We ran PBEsol on r2SCAN+rVV10 geometries on a shorted capacitor of wurtzite Al0.67Sc0.33N (0001) between Ti-ended TiN(111) electrodes (8 cation planes thick, ordered alloy with zigzag chains of the rarer cation, rock-salt TiN strained to fit the film, abrupt single-domain model, with 1/3 N removed and 1/3 O added for each outermost cation at its top interface, polarized away from the top interface) (remark: not checked against measurements; the electrode is strained by up to 5.6%; includes any change in the interface's reconstruction) and found that its energy change from the stoichiometric interface (relative to N2 and O2 at 0 K, uncorrected) is -1.93 eV per N replaced.